Simulation summary

1. diamond cubic Si (Fd-3m), interstitial Nb, charge +2, spin 3/2, about Td symmetry, nucleus: Si with 4 Si at 2.35 to 2.36 Å, 5.96 Å from the atom with the most spin, mean of 12 alike: PBEsol on HSE06 geometries (remark: sensitive to the k-mesh) Voronoi spin population of the atom 0.014 electrons